Computed values

Ca3 F3 N1 (Pm-3m)
functional: PET-MAD-S 1.6 (machine-learned potential)
Hill shear modulus: 58.46 GPa
VRH-averaged elastic modulus E: 141.8 GPa
stiffness matrix element C11: 184.4 GPa
stiffness matrix element C12: 31.13 GPa
stiffness matrix element C44: 48.71 GPa